Computed values

crystal & space group & case & method & VBM depth below vacuum [eV] \\
\hline
Sr2SnS3 & C2/c & (110) surface, 10.8 Å film & HSE06 & 4.4 \\